Simulation summary

delafossite CuInO2 in R-3m, +3.38% shear strain between [0001] and [11-20] / HSE06 hybrid DFT / electron band mass: 0.46 m0
Mo<sub>2</sub>Au<sub>2</sub>O<sub>7</sub> in No. 2 / DFT (PBEsol) / density: 6.966 g cm⁻³ / cell parameter a: 6.365 Å / Au-site bond distance averaged over the first neighbor shell: 2.498 Å